Formula  Case  Method  Remark  Solution energy (taking up HF and NH3 and giving off H2O) [eV per N]  Change on doping in the vacuum-level step (face with the higher vacuum level before doping minus face with the lower vacuum level before doping) [eV]
freestanding Hf$_{0.5}$Zr$_{0.5}$O$_2$ membrane with (100) faces and 6 cation layers, derived from the polar oIII polymorph (Pca2_1)  polar axis c, Hf and Zr in alternate planes, 1×2 cell, bare, doped with 1 N for O and 1 F for O per 51 Å² cell, dopants in the second cation layer at the face with the lower vacuum level before doping  PBEsol on r2SCAN+rVV10 geometries  not checked against measurements; the doped film is only metastable  1.722  0.34